Calculated properties

C₆H₈Ag₅N₃O₁₁S₂ (C2/m) by r2SCAN+rVV10 -> average Bader volume per Ag atom 19.5 Å^3, average Bader volume per C atom 8.1 Å^3, average Bader volume per O atom 14.0 Å^3, average Bader volume per N atom 11.5 Å^3, average Bader volume per H atom 3.9 Å^3, average Bader volume per S atom 5.1 Å^3
C₁₂H₁₄O₁₀ (P1̄) by r2SCAN+rVV10 -> average Bader volume per C atom 7.9 Å^3, average Bader volume per H atom 4.3 Å^3, average Bader volume per O atom 16.1 Å^3
La₂PS (P4/mmm) by r2SCAN+rVV10 -> average Bader volume per La atom 22.4 Å^3, average Bader volume per P atom 32.0 Å^3, average Bader volume per S atom 28.8 Å^3
Au₂La₂Sr (P4/mbm) by DFT (r2SCAN) -> average Bader volume per Sr atom 25.7 Å^3, average Bader volume per La atom 26.6 Å^3, average Bader volume per Au atom 36.0 Å^3
ordered Hf₀.₅Zr₀.₅NiCuAl (P4̄m2) by DFT (r2SCAN) -> average Bader volume per Hf atom 13.2 Å^3, average Bader volume per Zr atom 13.3 Å^3, average Bader volume per Ni atom 17.6 Å^3, average Bader volume per Cu atom 16.2 Å^3, average Bader volume per Al atom 10.1 Å^3
Sn₆Ag₆La (Immm) by DFT (r2SCAN) -> average Bader volume per La atom 24.1 Å^3, average Bader volume per Ag atom 19.6 Å^3, average Bader volume per Sn atom 25.0 Å^3
Pt2CuSn (I4/mmm) by DFT (r2SCAN) -> average Bader volume per Pt atom 18.4 Å^3, average Bader volume per Cu atom 11.0 Å^3, average Bader volume per Sn atom 14.2 Å^3
Mg3Au2In (Pmc21) by DFT (r2SCAN) -> average Bader volume per Mg atom 6.7 Å^3, average Bader volume per Au atom 37.4 Å^3, average Bader volume per In atom 22.6 Å^3
IrNb₅ (Cmmm) by DFT (r2SCAN) -> average Bader volume per Nb atom 16.2 Å^3, average Bader volume per Ir atom 22.3 Å^3
Ba₂HOBr (Cmme) by r2SCAN+rVV10 -> average Bader volume per Ba atom 28.0 Å^3, average Bader volume per O atom 16.7 Å^3, average Bader volume per H atom 13.6 Å^3, average Bader volume per Br atom 42.3 Å^3
InAu₈Sb₄ (P1̄) by DFT (r2SCAN) -> average Bader volume per Au atom 22.1 Å^3, average Bader volume per In atom 19.0 Å^3, average Bader volume per Sb atom 23.8 Å^3
In₄AuCu₂ (R3̄m) by DFT (r2SCAN) -> average Bader volume per Cu atom 15.9 Å^3, average Bader volume per Au atom 25.2 Å^3, average Bader volume per In atom 21.8 Å^3
Ga₂ZnNi₅ (I4/mmm) by DFT (r2SCAN) -> average Bader volume per Ni atom 11.5 Å^3, average Bader volume per Zn atom 10.9 Å^3, average Bader volume per Ga atom 11.4 Å^3
C₁₀H₆N₂O₄ (C2/c) by r2SCAN+rVV10 -> average Bader volume per C atom 9.6 Å^3, average Bader volume per H atom 5.9 Å^3, average Bader volume per O atom 16.5 Å^3, average Bader volume per N atom 9.2 Å^3
PdCeTlSe₃ (P2₁/m) by r2SCAN+rVV10 -> average Bader volume per Tl atom 30.1 Å^3, average Bader volume per Ce atom 19.6 Å^3, average Bader volume per Pd atom 18.9 Å^3, average Bader volume per Se atom 31.4 Å^3
Zn₂Ni₂Sr₃P₄ (P3̄m1) by DFT (r2SCAN) -> average Bader volume per Sr atom 18.3 Å^3, average Bader volume per Ni atom 17.2 Å^3, average Bader volume per Zn atom 13.9 Å^3, average Bader volume per P atom 25.8 Å^3
MgBaS₂ (Pnma) by r2SCAN+rVV10 -> average Bader volume per Ba atom 26.5 Å^3, average Bader volume per Mg atom 6.2 Å^3, average Bader volume per S atom 35.6 Å^3
PdCsH (Cmcm) by r2SCAN+rVV10 -> average Bader volume per Cs atom 38.8 Å^3, average Bader volume per Pd atom 29.2 Å^3, average Bader volume per H atom 8.3 Å^3
ScKHBP₂O₉ (P1̄) by DFT (r2SCAN) -> average Bader volume per K atom 19.7 Å^3, average Bader volume per Sc atom 8.4 Å^3, average Bader volume per H atom 2.5 Å^3, average Bader volume per B atom 1.1 Å^3, average Bader volume per P atom 2.7 Å^3, average Bader volume per O atom 15.8 Å^3
Sn₃Au₂ (C2/m) by DFT (r2SCAN) -> average Bader volume per Au atom 26.5 Å^3, average Bader volume per Sn atom 24.2 Å^3
tellurium dioxide (TeO₂) (P1̄) by DFT (r2SCAN) -> average Bader volume per Te atom 17.6 Å^3, average Bader volume per O atom 14.9 Å^3
AgRuLa₅ (C2/c) by DFT (r2SCAN) -> average Bader volume per La atom 30.2 Å^3, average Bader volume per Ru atom 31.6 Å^3, average Bader volume per Ag atom 36.4 Å^3
W2CoP3 (C2/m) by DFT (r2SCAN) -> average Bader volume per W atom 13.6 Å^3, average Bader volume per Co atom 9.9 Å^3, average Bader volume per P atom 15.4 Å^3
oxygen (O) (Fmmm) by r2SCAN+rVV10 -> average Bader volume per O atom 13.7 Å^3
In₅CuIrLa (Imm2) by DFT (r2SCAN) -> average Bader volume per La atom 24.9 Å^3, average Bader volume per Ir atom 25.2 Å^3, average Bader volume per Cu atom 18.4 Å^3, average Bader volume per In atom 22.3 Å^3
Ga₉Ru₅La₂ (I4/mmm) by DFT (r2SCAN) -> average Bader volume per La atom 20.0 Å^3, average Bader volume per Ru atom 18.8 Å^3, average Bader volume per Ga atom 14.6 Å^3
LaYGa2Al2 (P-3m1) by DFT (r2SCAN) -> average Bader volume per La atom 24.6 Å^3, average Bader volume per Y atom 17.4 Å^3, average Bader volume per Ga atom 31.8 Å^3, average Bader volume per Al atom 16.4 Å^3
ZnAu₂Cu₂ (C2/m) by DFT (r2SCAN) -> average Bader volume per Cu atom 11.8 Å^3, average Bader volume per Au atom 18.6 Å^3, average Bader volume per Zn atom 11.3 Å^3
ZrNbCu2Sn4 (P4mm) by DFT (r2SCAN) -> average Bader volume per Zr atom 15.9 Å^3, average Bader volume per Nb atom 17.4 Å^3, average Bader volume per Cu atom 14.5 Å^3, average Bader volume per Sn atom 23.1 Å^3
SrAg2Te2 (C2/c) by r2SCAN+rVV10 -> average Bader volume per Ag atom 23.2 Å^3, average Bader volume per Sr atom 20.6 Å^3, average Bader volume per Te atom 42.3 Å^3
Pd₄SrNa (F4̄3m) by DFT (r2SCAN) -> average Bader volume per Na atom 8.9 Å^3, average Bader volume per Sr atom 17.8 Å^3, average Bader volume per Pd atom 21.8 Å^3
AgCaSr₂ (Pnma) by DFT (r2SCAN) -> average Bader volume per Sr atom 29.6 Å^3, average Bader volume per Ca atom 37.4 Å^3, average Bader volume per Ag atom 64.3 Å^3